Within DFT (PBEsol), FeGaU (P-62m) is found to have a heat of formation of -0.20 eV atom⁻¹.

Within DFT (PBEsol), a (010)-oriented slab of GdSi (gadolinium monosilicide) (slab thickness of about 8 Å) is found to have a lattice parameter a of 5.692 Å, a lattice constant b of 7.890 Å, an average distance from each atom to its closest neighbor of 2.680 Å and a geometric thickness (center to center of the outermost atoms) of 5.867 Å.